crystal, case, functional, remark, "infrared intensity (per cell, field normal to the surface) [km/mol]"
α-cristobalite SiO2(101) with 4.9 single silanols per nm², "band of the symmetric Ir-C stretch of CH bonded to two C and Ir (mixed with the skeletal bend at CH bonded to two C and Ir; one mode per cell) at the reacting site after the step O-H* + Ir(EtCp)(cod) → O-Ir(cod)* + EtCpH (cod = 1,5-cyclooctadiene), 1.6 nm² cell", GGA-PBEsol, not checked against measurements; another conformer than in r2SCAN+rVV10; the product may have lower forms, 0.6